{"formula": "free-standing (101) slab of polar orthorhombic (Pca21) ZrO₂ with 8 cation layers", "case": "polar axis c, with 1 × (3 O replaced by 2 N) on each face per 37 Å² cell, faces named by its polarization as cut", "xc": "HSE06 on r2SCAN+rVV10 geometries", "remark": "not checked against measurements; the film left that phase as it relaxed, and what it became depends on the search; the k-mesh can miss a band edge", "IP of the P+ surface [eV]": 5.74, "ionisation potential at the negatively polarised face [eV]": 5.79, "electron affinity (positive polarization face) [eV]": 1.51, "electron affinity (EA) on the face with negative polarisation charge [eV]": 1.56, "calculated Eg (counting any surface states) [eV]": 4.23}
{"formula": "free-standing (111) slab of polar orthorhombic (Pca21) Hf₀.₅Zr₀.₅O₂ with 5 cation layers", "case": "polar axis c, Hf and Zr in alternate planes, with 1 × (O²⁻ added on the positive face and O²⁻ taken off on the negative face) per 45 Å² cell", "xc": "one-shot HSE06 on r2SCAN+rVV10 orbitals and geometries", "remark": "not checked against measurements; it may have no barrier to the lower form; only metastable; the k-mesh can miss a band edge", "IP of the P+ surface [eV]": 8.51, "ionisation potential at the negatively polarised face [eV]": 5.56, "electron affinity (positive polarization face) [eV]": 4.52, "electron affinity (EA) on the face with negative polarisation charge [eV]": 1.57, "calculated Eg (counting any surface states) [eV]": 3.99}
{"formula": "free-standing (110) slab of polar orthorhombic (Pca21) HfO₂ with 8 cation layers", "case": "pristine surfaces, 1×2 in-plane supercell, bulk polarization along c", "xc": "r2SCAN+rVV10", "remark": "not checked against measurements; the k-mesh can miss a band edge", "VBM depth below the mean vacuum level of the two faces [eV]": 5.85, "electron affinity E_vac − EC (avg. of both sides) [eV]": 1.61, "calculated Eg (counting any surface states) [eV]": 4.25}
{"formula": "isolated slab of 10 cation layers cleaved from bulk rutile TiO₂ (P42/mnm) along the (001) plane", "case": "2×2 in-plane cell, uptake of 4 HCl per face per 84 Å²", "xc": "one-shot HSE06 on r2SCAN+rVV10 orbitals and geometries", "remark": "not checked against measurements; sensitive to the arrangement of H; the k-mesh can miss a band edge", "VBM depth below the mean vacuum level of the two faces [eV]": 8.64}
{"formula": "free-standing (0001) film of 5 cation layers cut from layered hexagonal (P63/mmc) GaN", "case": "indices in the a, b, c = 3.3, 3.3, 4.7 Å setting, adsorbate-free", "xc": "r2SCAN+rVV10", "remark": "not checked against measurements; the k-mesh can miss a band edge", "VBM depth below the mean vacuum level of the two faces [eV]": 5.36, "electron affinity E_vac − EC (avg. of both sides) [eV]": 3.26, "calculated Eg (counting any surface states) [eV]": 2.09}